First-principles data

- amorphous indium zinc oxide with an atomic In:Zn ratio of 1:1, Zn atom (bonded to 4 O; 3.90 Å from the defect) at an O vacancy holding two H (charge 0; as two H on metals; the missing O was bonded to 3 In; nearest metals In at 1.9 Å, In at 2.3 Å, In at 2.4 Å, Zn at 3.2 Å and Zn at 3.3 Å): HSE06 on r2SCAN geometries (remark: such values missed their lab check; a learned potential made the glass; includes a lasting rearrangement of the glass) quadrupole coupling C_Q of ⁶⁷Zn 35.5 MHz